Computed values

Formula & Space group & System & Functional & Result & expt. \\
\hline
PbZn3Se2Te2 & Cm & - & GGA-PBEsol & mean density of states in a window of roughly ±0.2 eV centred on EF 0.209 states/eV per atom & - \\
AgCuLa2Ge2 & P-6m2 & - & GGA-PBEsol & mean density of states in a window of roughly ±0.2 eV centred on EF 0.309 states/eV per atom; isotropic shear modulus μ (Hill approximation) 47.41 GPa; Hill-averaged Young's modulus 119.3 GPa; C11 169.3 GPa; C12 60.57 GPa; C13 51.88 GPa & - \\
Al3NiRh2 & P4/mmm & - & r²SCAN & mean density of states in a window of roughly ±0.2 eV centred on EF 0.395 states/eV per atom; Drude plasma energy ħω_p averaged over directions 4.957 eV; Drude ħω_p (ab-plane component) 5.228 eV; Drude ħω_p (c-axis component) 4.364 eV; product of resistivity and electron mean free path, averaged over directions 12.60 10⁻¹⁶ Ω m²; ρλ perpendicular to the c-axis 12.95 10⁻¹⁶ Ω m² & - \\
RhSrGe3 & I4mm & - & rev-vdW-DF2 & mean density of states in a window of roughly ±0.2 eV centred on EF 0.354 states/eV per atom & - \\
InAg5 & R32 & - & LDA & mean density of states in a window of roughly ±0.2 eV centred on EF 0.278 states/eV per atom & - \\
In3Al2P2Bi3 & R3m & - & optB88-vdW & mean density of states in a window of roughly ±0.2 eV centred on EF 0.154 states/eV per atom & - \\
PdNiAuIn & Pmmm & -1% biaxial strain in the (001) plane & HSE03 & mean density of states in a window of roughly ±0.2 eV centred on EF 0.193 states/eV per atom; strain-induced change in total energy 1.904 meV per atom; average in-plane normal stress (+ tensile, − compressive) -2.105 GPa & - \\
Ta2MoSe4Te2 & P3m1 & -1.2% uniaxial strain along [11-20] & LDA & mean density of states in a window of roughly ±0.2 eV centred on EF 0.677 states/eV per atom & - \\
AlAgTa & Imma & - & HSEsol & mean density of states in a window of roughly ±0.2 eV centred on EF 0.388 states/eV per atom & - \\
Au6MgAl & Fm-3m & - & r²SCAN & mean density of states in a window of roughly ±0.2 eV centred on EF 0.294 states/eV per atom & - \\
AgZnTa & P4/nmm & on the lattice of TaAuAg & GGA-PBEsol & mean density of states in a window of roughly ±0.2 eV centred on EF 0.613 states/eV per atom; Drude plasma energy ħω_p averaged over directions 5.032 eV; Drude ħω_p (ab-plane component) 5.670 eV; Drude ħω_p (c-axis component) 3.412 eV; product of resistivity and electron mean free path, averaged over directions 11.34 10⁻¹⁶ Ω m²; ρλ perpendicular to the c-axis 9.138 10⁻¹⁶ Ω m² & - \\
Ni2LiP2 & I4/mmm & +4.5% biaxial strain in the (001) plane & HSE & mean density of states in a window of roughly ±0.2 eV centred on EF 0.364 states/eV per atom; strain-induced change in total energy 28.90 meV per atom; average in-plane normal stress (+ tensile, − compressive) 7.047 GPa & - \\
GaSrN & P4/nmm & - & r2SCAN+SOC & mean density of states in a window of roughly ±0.2 eV centred on EF 0.163 states/eV per atom & - \\
WV4Zr & F-43m & at 9 GPa & r2SCAN+rVV10 & mean density of states in a window of roughly ±0.2 eV centred on EF 1.327 states/eV per atom & - \\
NiMgSi & P4/nmm & - & OFR2 & mean density of states in a window of roughly ±0.2 eV centred on EF 0.517 states/eV per atom & - \\
WHf & P21/m & on the lattice of TiW & HSE & mean density of states in a window of roughly ±0.2 eV centred on EF 0.645 states/eV per atom; average band velocity magnitude at EF 5.255 10⁵ m/s & - \\
Pt3Si2 & R-3m & - & r2SCAN+rVV10 & mean density of states in a window of roughly ±0.2 eV centred on EF 0.498 states/eV per atom & - \\
Au & Fm-3m & +1.5% uniaxial strain along [111], other dimensions held & optB86b-vdW & mean density of states in a window of roughly ±0.2 eV centred on EF 0.291 states/eV per atom; average band velocity magnitude at EF 13.30 10⁵ m/s; Drude plasma energy ħω_p averaged over directions 8.817 eV; Drude ħω_p (ab-plane component) 8.839 eV; Drude ħω_p (c-axis component) 8.773 eV; product of resistivity and electron mean free path, averaged over directions 8.553 10⁻¹⁶ Ω m² & unstrained Au (Fm-3m): plasma energy = 9 eV (approximate, Drude plasma energy), plasma energy = 8.7 eV, plasma energy = 8.6 eV (Drude model) \\
L12 Pd3Pt & - & -2% biaxial strain in the (001) plane & SCAN & mean density of states in a window of roughly ±0.2 eV centred on EF 1.675 states/eV per atom; strain-induced change in total energy 6.616 meV per atom; average in-plane normal stress (+ tensile, − compressive) -4.358 GPa & - \\
NbW & Cmmm & at 7.5 GPa & LDA & mean density of states in a window of roughly ±0.2 eV centred on EF 0.580 states/eV per atom; average band velocity magnitude at EF 8.028 10⁵ m/s & - \\
Al3Cu5 & Cmmm & - & LDA (VWN) & mean density of states in a window of roughly ±0.2 eV centred on EF 0.228 states/eV per atom & - \\
PtRu2 & P63/mmc & - & vdW-DF-cx & mean density of states in a window of roughly ±0.2 eV centred on EF 1.159 states/eV per atom & - \\
Ti2ZrTe6 & P-31m & - & LDA (VWN) & mean density of states in a window of roughly ±0.2 eV centred on EF 0.508 states/eV per atom & - \\
VMoS4 & P2/m & - & LDA & mean density of states in a window of roughly ±0.2 eV centred on EF 0.591 states/eV per atom & - \\